{"compound": "TaTl3S4", "space_group": "I-43m, no. 217", "method": "r2SCAN+rVV10", "net magnetization [μB/atom]": 0.00}
{"compound": "FeRh", "space_group": "P4/nmm", "lab value": "FeRh (CsCl-type, Pm-3m): saturation moment per atom 1.85 μB (polycrystal, 52.0 at.% Rh; high-temperature ferromagnetic phase, extrapolated to 0 K, magnetization)", "method": "r²SCAN", "net magnetization [μB/atom]": 2.04}
{"compound": "adelite (CaMgAsO5H)", "method": "r²SCAN", "net magnetization [μB/atom]": 0.00}
{"compound": "ZnSrGe", "space_group": "P63/mmc, no. 194", "method": "r²SCAN", "net magnetization [μB/atom]": 0.00}
{"compound": "RuTeSe", "space_group": "Pbca, no. 61", "method": "r²SCAN", "net magnetization [μB/atom]": 0.00}
{"compound": "Ni3Hf3Sb4", "space_group": "I-43d, no. 220", "method": "r2SCAN+rVV10", "net magnetization [μB/atom]": 0.00}
{"compound": "K7AsS2", "space_group": "I4/mmm, no. 139", "method": "HSE06+D3", "net magnetization [μB/atom]": 0.00}
{"compound": "KNb5O8", "space_group": "C2/m", "method": "r²SCAN", "net magnetization [μB/atom]": 0.00}
{"compound": "NbMoTe4", "space_group": "Pmn21", "method": "r2SCAN+D4", "net magnetization [μB/atom]": 0.00}
{"compound": "Zr8ZnN4", "space_group": "I4/m, no. 87", "method": "r²SCAN", "net magnetization [μB/atom]": 0.00}
{"compound": "Al3Co4Y4Lu", "space_group": "Pmc21, no. 26", "method": "r²SCAN", "net magnetization [μB/atom]": 0.00}
{"compound": "Nb15CrNi8O48", "space_group": "P1, no. 1", "method": "r2SCAN+U", "remark": "the magnetic order is undecided", "net magnetization [μB/atom]": 0.12}
{"compound": "BiYO2Cl2", "space_group": "P4mm, no. 99", "method": "r²SCAN", "net magnetization [μB/atom]": 0.00}
{"compound": "Zr8BiTe15", "space_group": "Pm, no. 6", "method": "r²SCAN", "net magnetization [μB/atom]": 0.00}
{"compound": "Nb4PS4", "space_group": "I4/mcm, no. 140", "method": "r²SCAN", "net magnetization [μB/atom]": 0.00}
{"compound": "CdLi6Ge3Te2Se4S4", "space_group": "P1, no. 1", "method": "r²SCAN", "net magnetization [μB/atom]": 0.00}
{"compound": "HgAg2Ni16Fe9", "space_group": "P4/mmm, no. 123", "method": "r²SCAN", "remark": "the magnetic order is undecided", "net magnetization [μB/atom]": 1.39}
{"compound": "InMo3", "space_group": "Pm-3n, no. 223", "method": "r²SCAN", "net magnetization [μB/atom]": 0.00}
{"compound": "Ga2Y4O9", "space_group": "P21/c, no. 14", "method": "r²SCAN", "net magnetization [μB/atom]": 0.00}
{"compound": "Th4Ba2LiRbCO3F12", "space_group": "Cmmm, no. 65", "method": "r2SCAN+rVV10", "net magnetization [μB/atom]": 0.00}
{"compound": "Ag5Cu", "space_group": "P-62m, no. 189", "method": "r²SCAN", "net magnetization [μB/atom]": 0.00}
{"compound": "Be2PN3", "space_group": "Imm2", "method": "r2SCAN+rVV10", "net magnetization [μB/atom]": 0.00}
{"compound": "In4AlAs5", "space_group": "C2", "method": "HSE", "net magnetization [μB/atom]": 0.00}
{"compound": "W3TeO12", "space_group": "P1, no. 1", "method": "r²SCAN", "net magnetization [μB/atom]": 0.00}